Computed values

Q: What does transition-state theory on r²SCAN+rVV10 give for the etch step (*O)2SiF2 + H2(g) → (*O)SiHF2 + *OH (H2 breaking the Si-O back bond; once the site has reacted with 1 HF) on hydroxylated α-cristobalite SiO2(101) (4.9 OH/nm², single silanols) (1.63 nm² surface cell) (remark: this method missed its lab check on barriers)?
A: The log10 of the reaction rate per free site in s⁻¹ from the gas phase at 1 Torr and 25 °C is -35.3, the log10 of the reaction rate per free site in s⁻¹ from the gas phase at 1 Torr and 250 °C is -18.8 and the log10 of the reaction rate per free site in s⁻¹ from the gas phase at 1 Torr and 600 °C is -10.1.

Q: What does r²SCAN-D4//ωB97X-D3(BJ) give for the gas-phase dissociative electron attachment e⁻ + InHMe → InMe⁻ + H (remark: not checked against measurements)?
A: The reaction threshold energy from thermochemistry at 0 K is 1.21 eV.

Task: estimate the r²SCAN-D4/SMD//B3LYP-D4 result for aqueous-phase H2O2 oxidation of the Si-H bond in Si(OH)3-H (3 extra explicit H2O, [etchant] = 1 M, multistep oxidation, not the lowest path found) (remark: this method missed its lab check).
Answer: ΔG‡(25 °C, largest rise from reactants or any earlier minimum) 80.9 kJ mol⁻¹

Task: estimate the r²SCAN+rVV10 result for a surface Ir atom (bonded to H and 9 Ir; 1.2 Å below the adsorbate-free surface's top heavy atom) beside intact adsorbed SiMe3(NHSiMe3) on Ir(111)-(2×2) with 0.25 ML of O in fcc sites (coverage = 0.98/nm2).
Answer: r(Ir-H) 1.96 Å, d_min(Ir–Ir) 2.71 Å and length of the longest iridium–iridium bond 2.73 Å

Task: estimate the rev-vdW-DF2 result for solid Mo(C16H20)(Me)2 (C16H20 has SMILES CC(C)(c1ccc[cH-]1)C(C)(C)c1ccc[cH-]1) (molecular crystal, SG P21/c, 4 f.u./primitive cell, hypothetical packing modeled on the W analog).
Answer: ρ_calc 1.511 g/cm³ and unique-axis lattice constant 13.122 Å

Q: What does ωB97M-V/SMD//B3LYP-D4 give for Si–O bond cleavage in the tin silicate cluster model Si(OH)3–OSn(OH)3 by F⁻ in aqueous solution (associative alternative to the lowest reaction path identified, at 1 M etchant with 3 more explicit waters) (remark: this method missed its lab check; the metal has fewer neighbors than in many solids, so may react far more easily than its film; the metal may hold too few waters; forms with a further bridge, which can be much lower, were left out)?
A: The ΔG‡(25 °C, largest rise from reactants or any earlier minimum) is 69.5 kJ mol⁻¹.

Q: What does r²SCAN ΔSCF on r²SCAN+rVV10 geometries give for a surface O atom (bonded to 2 Hf, and to Hf of the adsorbate; 0.1 Å above the adsorbate-free surface's top heavy atom) beside intact adsorbed Hf(NEtMe)4 on bare m-HfO2(-111) surface (coverage = 0.76/nm2) (remark: its lab check passed, but had no case like this)?
A: The E_B(O 1s) (adsorbate-free surface E_vac = 0, calibrated to one experimental line) is 534.82 eV, the binding energy offset of the oxygen 1s photoemission peak from the substrate's own peak is -0.66 eV, the O 1s XPS shift due to initial-state effects, measured from the substrate's own peak is -0.66 eV and the final-state relaxation term in BE(O 1s) − BE(substrate O 1s) is 0.00 eV.

Task: estimate the DFT-PBEsol result for a single Mo adatom on one layer of pseudomorphic Pt on Ru(0001) (remark: not checked against measurements; the added element's arrangement is assumed).
Answer: activation energy for adatom hopping along the easiest direction 0.180 eV

Q: What does TASK give for an O vacancy with 2 N in place of 2 O beside it near the interface of amorphous SiO2 on amorphous InGaZnO4 (model 2) (0.4 Å into the amorphous SiO2 from interface 1) (remark: one site in one model; a metastable level in HSE06; the same calculation in HSE06 missed its lab check)?
A: The (-1/-2) charge transition level above the VBM of amorphous InGaZnO4 is 1.83 eV.

Q: What does ωB97M-V without VV10//ωB97X-D3(BJ) give for gaseous WF3Cl2 (name: dichlorotrifluorotungsten)?
A: The dipole moment is 0.27 D.

Task: estimate the ωB97X-D3(BJ) result for gaseous SnH2(NH2)2⁺ (doublet, cation of: diamidodihydridotin).
Answer: energy of zero-point vibrations 1.755 eV

Task: estimate the harmonic transition-state theory on r²SCAN+rVV10//rev-vdW-DF2 result for the decomposition of chemisorbed or physisorbed CH3NHCHCH to surface-bound CH3NCHCH and H on Co/Si-terminated CoSi(100) (remark: the same calculation in rev-vdW-DF2 missed its lab check on barriers; the slab's lower magnetic state isn't used).
Answer: lg(k_fwd/s⁻¹) at 200 °C 6.2, lg(k_fwd/s⁻¹) at 300 °C 7.3, lg(k_fwd/s⁻¹) at 400 °C 8.1 and log10 of the reverse rate coefficient in s⁻¹ per surface site at 300 °C, for unit coverages of the reacting species 6.7

Q: What does HSE06 on r²SCAN+rVV10 geometries give for a free-standing (100) film of 4 cation layers cut from polar orthorhombic (Pca21) Hf0.5Zr0.5O2 (polar axis c, Hf and Zr in alternate planes, with 2 H2O taken up on each face per 26 Å² cell) (remark: not checked against measurements; sensitive to the arrangement of H; the k-mesh can miss a band edge)?
A: The electron affinity of the P+ face measured from the bulk E_C is 1.19 eV and the electron affinity χ of the negatively poled surface, referenced to the bulk conduction band minimum is 1.49 eV.

Q: What does ωB97M-V//ωB97X-D3(BJ) give for the gas-phase dissociation Zr(OiPr)4⁺ → Zr(OiPr)3 + OiPr⁺ (rearranged) (remark: not checked against measurements)?
A: The E_diss at 0 K is 1.90 eV.

Task: estimate the DFT-PBEsol result for carbon interstitial at a screw dislocation with Burgers vector b = 1/2⟨111⟩ in molybdenum [Im-3m] (1/2⟨111⟩ dislocation, line along ⟨111⟩, one defect every 8.1 Å along the dislocation) (remark: the same calculation in r2SCAN missed its lab check in other metals).
Answer: E_b to the dislocation, positive if attractive 1.40 eV

Q: What does rev-vdW-DF2 on r²SCAN+rVV10 geometries give for the reaction Si-CH3 + HF → Si-F + CH4 of one molecule with one Si-CH3 bond in porous OSG (SiCOH) network of composition Si27C18O45H54 with three Si atoms for every two methyl groups (for one representative 1.84 Å Si–C bond, attacked Si coordinated by 3 O and 1 C, leaving C by 3 H and 1 Si, at 110°, 111° and 112° to the breaking bond) (remark: not checked against measurements; the glass is a bond-switching model)?
A: The insertion energy of the intact molecule from the gas phase to a site beside the bond in the empty glass is -0.46 eV.

Task: estimate the scalar-relativistic MP2 result for a free pair of neutral lithium and sulfur atoms (lowest state identified, atoms colliding head-on, vs. initial relative kinetic energy) (remark: not checked against measurements).
Answer: distance of closest approach at 3000 eV 0.1157 Å

Q: What does DFT-PBEsol give for a single layer of Ga2Se3 adopting an α-In2Se3-type lattice (at +4% biaxial strain, in a form with sixfold metals and the middle anion centred (AbCaB), on the polar form's lattice) (remark: not checked against measurements)?
A: The ΔE_tot w.r.t. the polar polymorph is 526.91 meV per 5-atom cell.

Task: estimate the scalar-relativistic MP2 result for a free pair of neutral boron and silver atoms (lowest electronic state found, relative to the separated-atom limit) (remark: not checked against measurements).
Answer: E_int at R = 1.5 Å 0.591 eV, E_int at R = 1.6 Å -0.737 eV and E_int at R = 1.8 Å -1.869 eV

Task: estimate the RPBE//r²SCAN+rVV10 result for the reaction Hf(NMe2)4 → Hf(NMe2)3* + NMe2* (dissociative adsorption) on anatase-TiO2 (101) surface without adsorbates (1.16 nm² surface cell) (remark: r2SCAN+rVV10 missed its lab check on barriers; a higher saddle may lie on the way; a lower path may exist; crowded by its periodic images).
Answer: activation barrier from the adsorbed state 0.23 eV, saddle-point energy relative to the separated reactants 0.72 eV, reverse barrier 0.10 eV and effective energy barrier (largest climb from any state to any later state on the path) 0.72 eV

Q: What does DFT (r2SCAN) give for a chlorine interstitial defect (Cl_{i}) in intermetallic Pt2Al3 [P-3m1] (remark: not checked against measurements; a host atom left its site as it relaxed)?
A: The formation energy relative to the most stable Cl site in the extreme Pt-rich limit, where a native defect has zero formation energy is 0.37 eV, the formation energy relative to the most stable Cl site in the extreme Al-rich limit, where a native defect has zero formation energy is 2.40 eV and the defect formation energy relative to the lowest-energy Cl site, with chemical potentials halfway between their extremes is 1.10 eV.

Task: estimate the r²SCAN+rVV10 result for the reaction Si-H* + SiH3Cl → Si-SiH3* + HCl on Si(110) covered by a monolayer of hydrogen (one atom bound to each uppermost Si) (1.25 nm² supercell).
Answer: d_TS(H–Cl) of the bond formed in the reaction 1.82 Å, Si-Si separation at the saddle point (bond formed in the reaction) 2.60 Å, Si–H separation at the saddle point for the bond that breaks 1.77 Å, Si–Cl separation at the saddle point for the bond that breaks 2.68 Å and lower bound for the imaginary normal-mode frequency of the first-order saddle point 685 1/cm

Task: estimate the optB88-vdW//rev-vdW-DF2 result for surface decomposition of SiHF2* to SiF2* + H* on the Si termination of TiSi2(111) in the C54 phase (remark: not checked against measurements).
Answer: ΔE_rxn (species adsorbed separately) -0.06 eV

Q: What does rev-vdW-DF2 with HSE06 band edges give for chlorine substituting for tellurium (Cl_{Te}) in alpha-germanium telluride [R3m] (chemical potentials referenced to the elemental phases) (remark: not checked against measurements)?
A: The formation energy ΔE_f with the Fermi level at the center of the bandgap is -0.33 eV and the energetically most favorable charge state, Fermi level halfway between VBM and CBM is 1 e.

Task: estimate the r²SCAN+rVV10 result for F_O at the 180° (11-20) DW in R3c-LiNbO3 (for the Y wall, with a charge-+1 defect at (0.25, 0.625, 0.875) in rhombohedral coordinates of the non-polar parent and a wall defect density of 1 per 82 Å²) (remark: not checked against measurements).
Answer: clean-wall barrier for an equal wall area 0.212 eV

Q: What does B3LYP-D4/C-PCM give for the second intermediate in the aqueous cleavage of the Si-N bond of Si(OH)3-NHSiH3 (a cluster model of silicon nitride) by OH⁻ with N(CH3)4⁺ (3 further explicit waters, etchant at 1 mol/L, its parts already together, associative path; at this point: adduct)?
A: The Si–N distance to the leaving group is 2.074 Å.

Task: estimate the r²SCAN+rVV10 result for the reaction Hf(NMe2)4 → Hf(NMe2)3* + NMe2* (Hf(NMe2)4 = tetrakis(dimethylamido)hafnium) at a full inhibitor layer of aniline (bound by aniline + OH* → C6H6N* + H2O; 4.2 per nm²), less one molecule per cell, on Cu2O(100) model of the Cu native oxide, with 5.6 bridging OH sites per nm² (1.43 nm² supercell).
Answer: Bader net atomic charge of the reacting Cu at the saddle point 0.62 e, Bader net atomic charge of the reacting O at the saddle point -1.31 e, Bader net atomic charge of the reacting Hf at the saddle point 2.47 e and Bader net atomic charge of the reacting N at the saddle point -1.16 e

Task: estimate the DFT (r2SCAN) result for an O atom (bonded to 3 In; 3.78 Å from the defect) at an O vacancy holding one H (charge +1; as H on metal; the missing O was bonded to 3 In and 1 Ga; nearest metals In at 2.1 Å, Ga at 2.1 Å, In at 2.4 Å, In at 2.6 Å and In at 3.3 Å) in amorphous indium-gallium oxide (2:1 In:Ga) (remark: not checked against measurements; a learned potential made the glass; without the cell's charged background, about 0.2 eV higher per unit of positive charge; with the core hole its sign may differ).
Answer: initial-state contribution to the O 1s binding energy shift from the average over O atoms in the defect-free film -0.35 eV and initial-state chemical shift of the O 1s XPS binding energy from the same atom's defect-free value 0.03 eV

Task: estimate the ωB97X-D3(BJ) result for gaseous PhEt⁺ (doublet, cation of: ethylbenzene).
Answer: energy of zero-point vibrations 4.249 eV

Q: What does DFT (r2SCAN) give for an In atom (bonded to 5 O; 3.40 Å from the defect) at interstitial H (charge -1; as H on metal; nearest metals Ga at 1.6 Å, In at 2.2 Å, Zn at 2.5 Å, In at 3.4 Å and Ga at 3.5 Å) in amorphous oxide with a metal composition of In:Ga:Zn = 1:1:4 (remark: such values missed their lab check, which had only other elements; a learned potential made the glass; usually not the lowest form at this charge; includes a lasting rearrangement of the glass)?
A: The quadrupole coupling constant C_Q of ¹¹⁵In is 227 MHz and the asymmetry parameter η of the electric field gradient tensor is 0.20.

Q: What does r²SCAN-D4//ωB97X-D3(BJ) give for the gas-phase ligand exchange Ru(CH3)Cp(CO)2 + Si2H6 → RuHCp(CO)2 + CH3SiH2SiH3 (remark: not checked against measurements)?
A: The Δ_rH(298 K) is -66.8 kJ mol⁻¹.

Q: What does HISS give for interstitial H in amorphous In-Ga-Zn oxide (In:Ga:Zn = 1:3:2) (remark: a learned potential made the glass; not checked against measurements; in r2SCAN it would probably ionise first at some sites)?
A: The σ(E_a,min) over sites for a single metal-to-metal H hop, q = -1 is 0.40 eV.